DFT (r2SCAN) predicts that monoclinic PSe2TeY4 in P2/m has a R(589 nm) of 30.38 %, an index of refraction at 589 nm of 1.402, an extinction coefficient at 589 nm of 1.512, an index of refraction at 193 nm of 2.042 and an extinction coefficient at 193 nm of 1.915.
AM05 gives tetragonal In in I4/mmm (+1% uniaxial strain parallel to [001]) a R(589 nm) of 88.26 %, an index of refraction at 589 nm of 1.145, an extinction coefficient at 589 nm of 5.868, an index of refraction at 193 nm of 0.121 and an extinction coefficient at 193 nm of 1.747. As measured, unstrained In (I4/mmm) has a refractive index of 1.83 (at 1050 nm, 298 K).
DFT (r2SCAN) predicts that trigonal Hg5MgSeTe5 in P3m1 has a R(589 nm) of 37.50 %, an index of refraction at 589 nm of 3.522, an extinction coefficient at 589 nm of 1.446, an index of refraction at 193 nm of 1.707 and an extinction coefficient at 193 nm of 2.121.
DFT (r2SCAN) predicts that Lu2Pt3Pd3 in Pmmm has a R(589 nm) of 50.21 %, an index of refraction at 589 nm of 4.729, an extinction coefficient at 589 nm of 2.274 and an extinction coefficient at 193 nm of 2.049.
DFT (r2SCAN) gives YCoIn5 in P4/mmm a R(589 nm) of 64.12 %, an index of refraction at 589 nm of 4.138, an extinction coefficient at 589 nm of 4.442, an index of refraction at 193 nm of 0.806 and an extinction coefficient at 193 nm of 2.294.
MS0 predicts that tetragonal MoNb3Ru2 in P4/mmm (uniaxially strained by +1.5% along [001], zero transverse strain) has a R(589 nm) of 63.01 %, an index of refraction at 589 nm of 4.399, an extinction coefficient at 589 nm of 4.293, an index of refraction at 193 nm of 0.953 and an extinction coefficient at 193 nm of 3.104.
DFT (r2SCAN) predicts that monoclinic Mn2NbO8Ta in P2 has a R(589 nm) of 20.43 %, an index of refraction at 589 nm of 2.627, an extinction coefficient at 589 nm of 0.227, an index of refraction at 193 nm of 1.858 and an extinction coefficient at 193 nm of 1.387.
DFT (PBEsol) gives tetragonal Fe8Ru in I4/mmm (remark: doubtful) a R(589 nm) of 73.47 %, an index of refraction at 589 nm of 3.313, an extinction coefficient at 589 nm of 5.598, an index of refraction at 193 nm of 0.985 and an extinction coefficient at 193 nm of 2.110.
DFT (r2SCAN) predicts that monoclinic CaGaO8P2 in C2/m has a R(589 nm) of 3.030 %, an index of refraction at 589 nm of 1.365, an extinction coefficient at 589 nm of 0.194, an index of refraction at 193 nm of 1.800 and an extinction coefficient at 193 nm of 0.003.
TASK predicts that tetragonal AsCoPd in P4/nmm has a R(589 nm) of 50.39 %, an index of refraction at 589 nm of 3.238, an extinction coefficient at 589 nm of 2.854, an index of refraction at 193 nm of 1.929 and an extinction coefficient at 193 nm of 1.627.
DFT (PBEsol) predicts that tetragonal Cu3Ti2 in P4/nmm (remark: doubtful) has a R(589 nm) of 56.64 %, an index of refraction at 589 nm of 3.464 and an extinction coefficient at 589 nm of 3.469.
rev-vdW-DF2 predicts that 2H-Te2W (uniaxially strained by +1.5% along [11-20], zero transverse strain) has a R(589 nm) of 47.16 %, an index of refraction at 589 nm of 4.706, an extinction coefficient at 589 nm of 1.751, an index of refraction at 193 nm of 1.640 and an extinction coefficient at 193 nm of 2.046.
DFT (PBEsol) gives orthorhombic GeHf3O in Cmcm a R(589 nm) of 48.95 %, an index of refraction at 589 nm of 3.140 and an index of refraction at 193 nm of 1.818.
DFT-LDA gives monoclinic GeSn3Te4 in P2/c (+3% uniaxial strain parallel to [001]) a R(589 nm) of 72.78 %, an index of refraction at 589 nm of 3.292, an extinction coefficient at 589 nm of 5.472, an index of refraction at 193 nm of 1.363 and an extinction coefficient at 193 nm of 1.890.
DFT (r2SCAN) predicts that monoclinic Al2F3 in C2/m has a R(589 nm) of 9.026 %, an index of refraction at 589 nm of 1.615, an extinction coefficient at 589 nm of 0.512, an index of refraction at 193 nm of 1.313 and an extinction coefficient at 193 nm of 0.359.
DFT (r2SCAN) gives CaMn2As2 in P4/nmm (remark: not the ground state) a R(589 nm) of 38.35 %, an index of refraction at 589 nm of 2.735, an index of refraction at 193 nm of 1.634 and an extinction coefficient at 193 nm of 2.061.